Computed values

formula	symmetry	system	method	remark	result
Rb2NaLiZn2Se4	C222, orthorhombic	-	r2SCAN meta-GGA	-	conduction-band effective mass 0.22 mₑ
Cd2Zn2S3Se	Pmm2, orthorhombic	-	Stillinger-Weber (force field)	-	cell volume per atom 22.9 Å3/atom
CdGa2O4	P-42m, tetragonal	-	B3LYP	without LO-TO splitting	highest phonon wavenumber at q = 0 (without LO–TO splitting) 675 1/cm
Y2CN2O2	P-3m1, trigonal	+3% biaxial strain in the (0001) plane	DFT (PBEsol)	-	strain energy 15.19 meV atom⁻¹; direction-averaged in-plane stress σip (positive for tension) 5.813 GPa
Cu2HgGeS2Te2	Fmm2	-0.8% biaxial strain in the (010) plane	DFT (PBEsol)	-	min. optical phonon freq. at Γ (imag. as negative) 26.67 1/cm
δ-Pd2Al3	P-3m1	at 3 GPa	MEAM (force field)	-	cell volume per atom 14.5 Å3/atom
CSi7	Cm, monoclinic	-	PET-OMat-S (machine-learned potential)	-	cell volume per atom 17.5 Å3/atom
Au2ZnSiS4	Pmn2_1, orthorhombic	-3.6% biaxial strain in the (001) plane, other dimensions held	r2SCAN meta-GGA	-	min. optical phonon freq. at Γ (imag. as negative) -36.05 1/cm
Cd8S7Se	P3m1, trigonal	-	rev-vdW-DF2	-	calculated band gap Eg 0.62 eV
ZnSnAs2	P-4m2, tetragonal	-	DFT (PBEsol)	without LO-TO splitting	highest phonon wavenumber at q = 0 (without LO–TO splitting) 237 1/cm
Al2Tl2SSe3	P3m1	-	r2SCAN+SOC	-	cell volume per atom 23.0 Å3/atom
Zr2CAs	R3m, rhombohedral	on the lattice of Ti2CAs	mBEEF	-	average DOS within approximately ±0.2 eV of the Fermi level 0.509 states/eV per atom; ⟨vF⟩ 4.721 10⁵ m/s